{"formula": "Mg16Sr15Si16", "sg": "I4mm, No. 107", "xc": "DFT-r2SCAN", "mean formation energy of a set of vacancies [eV]": 1.55}
{"formula": "Zr2MoAl3", "sg": "R-3m", "xc": "DFT-r2SCAN", "mean formation energy of a set of vacancies [eV]": 2.40}
{"formula": "ZrSiSb", "sg": "I4/mmm, No. 139", "xc": "DFT-r2SCAN", "mean formation energy of a set of vacancies [eV]": 1.63}
{"formula": "ScTaGe", "sg": "P-62m", "xc": "DFT-r2SCAN", "mean formation energy of a set of vacancies [eV]": 2.26}
{"formula": "RuMgSi", "sg": "Pnma, No. 62", "xc": "DFT-r2SCAN", "mean formation energy of a set of vacancies [eV]": 2.12}
{"formula": "AlOsRu6Ti6", "sg": "R-3m, No. 166", "xc": "DFT-r2SCAN", "mean formation energy of a set of vacancies [eV]": 3.21}
{"formula": "SnIn2Au2", "sg": "P63/mmc, No. 194", "xc": "DFT-r2SCAN", "mean formation energy of a set of vacancies [eV]": 0.69}
{"formula": "Al3IrZr2", "sg": "P63/mmc, No. 194", "xc": "DFT-r2SCAN", "mean formation energy of a set of vacancies [eV]": 2.27}